Calculated properties

[r²SCAN+rVV10] Mg₅Se₄S (R-3m): density = 3.96 g/cm^3, crystal binding energy relative to isolated atoms = 3.81 eV per atom
[r²SCAN+D4] Bi₂Sb₂Te₃Se₃ (R3m): density = 6.81 g/cm^3, E_compound − E_competing phases = 2 meV atom⁻¹
[DFT-r2SCAN] Rh₁₃Pt₃ (Amm2): density = 14.24 g/cm^3, E_compound − E_competing phases = 3 meV atom⁻¹, crystal binding energy relative to isolated atoms = 5.48 eV per atom, density of states at the Fermi level = 1.32 per eV per atom
[r²SCAN+rVV10] Eu7Er8TaTe16 (R-3m): density = 8.06 g/cm^3, E_compound − E_competing phases = 141 meV atom⁻¹, density of states at the Fermi level = 0.43 per eV per atom
[DFT-r2SCAN] Hf2GaSi (P21/m): density = 10.68 g/cm^3, E_compound − E_competing phases = -19 meV atom⁻¹, crystal binding energy relative to isolated atoms = 5.81 eV per atom, density of states at the Fermi level = 0.38 per eV per atom
[DFT-HSE06] SrSmGa₃O₇ (Cmm2): density = 5.51 g/cm^3, E_compound − E_competing phases = 9 meV atom⁻¹
[r²SCAN+rVV10] Nb2Pt3 (Immm): density = 16.11 g/cm^3, E_compound − E_competing phases = 23 meV atom⁻¹, crystal binding energy relative to isolated atoms = 7.11 eV per atom, density of states at the Fermi level = 0.55 per eV per atom
[DFT-r2SCAN] CsPt4Ge4 (I4/m): density = 10.78 g/cm^3, E_compound − E_competing phases = 26 meV atom⁻¹, crystal binding energy relative to isolated atoms = 4.79 eV per atom, density of states at the Fermi level = 0.15 per eV per atom
[DFT-r2SCAN] KNa₂NiO₂ (I4/mmm): density = 3.01 g/cm^3, crystal binding energy relative to isolated atoms = 3.44 eV per atom
[DFT-r2SCAN] Sc₂Rh₃Au₃ (Pmmm): density = 12.76 g/cm^3, E_compound − E_competing phases = -1 meV atom⁻¹, crystal binding energy relative to isolated atoms = 5.04 eV per atom, density of states at the Fermi level = 0.84 per eV per atom
[DFT-r2SCAN] TaFeB (Pnma): density = 12.31 g/cm^3, E_compound − E_competing phases = 35 meV atom⁻¹, crystal binding energy relative to isolated atoms = 6.83 eV per atom, density of states at the Fermi level = 0.23 per eV per atom
[r²SCANh] Mg15PdS16 (I4/mmm), no spin: density = 2.90 g/cm^3
[DFT-r2SCAN] La4Ni3RuSi4 (P-4m2): density = 6.37 g/cm^3, E_compound − E_competing phases = 41 meV atom⁻¹, crystal binding energy relative to isolated atoms = 5.29 eV per atom, density of states at the Fermi level = 0.59 per eV per atom
[DFT-r2SCAN] SrBe₃O₄ (P-62c): density = 3.65 g/cm^3, E_compound − E_competing phases = -10 meV atom⁻¹, crystal binding energy relative to isolated atoms = 6.06 eV per atom
[DFT-r2SCAN] ZrNb₂C₃ (C2/m): density = 7.35 g/cm^3, E_compound − E_competing phases = 8 meV atom⁻¹, crystal binding energy relative to isolated atoms = 7.66 eV per atom, density of states at the Fermi level = 0.29 per eV per atom
[rev-vdW-DF2] Nb5S2 (I4/mmm): density = 7.38 g/cm^3, E_compound − E_competing phases = 45 meV atom⁻¹, density of states at the Fermi level = 0.76 per eV per atom
[DFT-PBEsol] AlSn₁₅O₃₂ (Fmmm): density = 6.68 g/cm^3, E_compound − E_competing phases = 30 meV atom⁻¹, density of states at the Fermi level = 0.17 per eV per atom
[r²SCAN+rVV10] Sr2RuN2 (I4/mmm): density = 5.33 g/cm^3, E_compound − E_competing phases = 69 meV atom⁻¹, crystal binding energy relative to isolated atoms = 4.68 eV per atom, density of states at the Fermi level = 0.12 per eV per atom
[DFT-r2SCAN] La₆FeSn₂ (P-62m): density = 6.54 g/cm^3, E_compound − E_competing phases = 27 meV atom⁻¹, crystal binding energy relative to isolated atoms = 4.33 eV per atom, density of states at the Fermi level = 0.63 per eV per atom
[DFT-r2SCAN] Rh₂ZnGe (Fm-3m): density = 10.59 g/cm^3, E_compound − E_competing phases = 49 meV atom⁻¹, crystal binding energy relative to isolated atoms = 4.56 eV per atom, density of states at the Fermi level = 0.35 per eV per atom
[r²SCANh] LiCu₇In₈S₁₆ (I-4): density = 4.58 g/cm^3, E_compound − E_competing phases = 1 meV atom⁻¹
[r²SCAN+rVV10] Cs4TlBi3 (Pmm2): density = 5.65 g/cm^3, E_compound − E_competing phases = 40 meV atom⁻¹, crystal binding energy relative to isolated atoms = 2.10 eV per atom, density of states at the Fermi level = 0.22 per eV per atom
[DFT-r2SCAN] TbNiSi₂ (Cmcm): density = 7.03 g/cm^3, E_compound − E_competing phases = -31 meV atom⁻¹, density of states at the Fermi level = 0.35 per eV per atom
[DFT-r2SCAN] LiZnSb (F-43m): density = 5.05 g/cm^3, E_compound − E_competing phases = 10 meV atom⁻¹, crystal binding energy relative to isolated atoms = 2.31 eV per atom [experimental value: LiZnSb (GaGeLi type, P63mc): density 5.222 g/cm³]